First-principles data

According to DFT-r2SCAN, CeZnSbN (P4/nmm) has a principal EFG component V_zz at the Zn site of -0.87 ×10²¹ V/m², an electric field gradient asymmetry η at the zinc nucleus of 0.00, a Zn quadrupolar coupling constant C_Q (absolute value) of 2.57 MHz, a maximum zinc nuclear quadrupole resonance (NQR) frequency of 0.772 MHz, a principal EFG component V_zz at the Sb site of 4.02 ×10²¹ V/m² and an electric field gradient asymmetry η at the antimony nucleus of 0.00. At the DFT-r2SCAN level, CrMnRhGe (F-43m) shows a 4s orbital population per Ge atom (occupied states) of 1.4, a mean energy of the filled germanium 4s states measured from the Fermi level of -10.23 eV, a 4p orbital population per Ge atom (occupied states) of 3.1 and a mean energy of the filled germanium 4p states measured from the Fermi level of -4.73 eV. At the r2SCAN+U shifted to the HSE06 gap level, BaV(SO4)2 (R-3) shows a photon energy hν at the 1 per micron onset of direct absorption of 4.83 eV, a computed optical absorption onset relative to E_g of 0.07 eV, a photon energy hν at the 10 per micron onset of direct absorption of 8.13 eV, a direct optical absorption coefficient α at λ = 589 nm of 0.00 per μm and a η_max of an ideal 0.5 μm thick solar cell (direct transitions only) of 0.0 %. At the DFT-r2SCAN level, Ti2VNi (P4/mmm) shows a single-crystal elastic constant C11 of 182 GPa, a single-crystal elastic constant C12 of 123 GPa, a single-crystal elastic constant C13 of 112 GPa, a single-crystal elastic constant C33 of 215 GPa, a single-crystal elastic constant C44 of 64.4 GPa and a single-crystal elastic constant C66 of 28.1 GPa. According to DFT-r2SCAN, Fe3Pd4Au (Pmma) has a 3d orbital population per Fe atom (occupied states) of 6.5, a mean energy of the filled iron 3d states measured from the Fermi level of -3.49 eV, a 4d orbital population per Pd atom (occupied states) of 9.4, a mean energy of the filled palladium 4d states measured from the Fermi level of -3.23 eV, a 5d orbital population per Au atom (occupied states) of 9.7 and a mean energy of the filled gold 5d states measured from the Fermi level of -4.91 eV. At the r2SCAN+rVV10 level, TbTeI (Pmmn) (remark: 4f levels left out) shows an E_above_hull of 4 meV per atom, a mass density of 6.00 g/cm³ and a DFT+SOC formation energy of -1.632 eV atom⁻¹. At the DFT-r2SCAN level, Ta2MoB6 (P6/mmm) shows a ⟨V_Bader⟩(Ta) of 11.3 Å3, a ⟨V_Bader⟩(Mo) of 12.0 Å3 and a ⟨V_Bader⟩(B) of 7.8 Å3. According to DFT-r2SCAN, RbK3Na2Br6 (C2/m) has a r2SCAN-calculated gap in the absence of spin-orbit effects of 4.95 eV.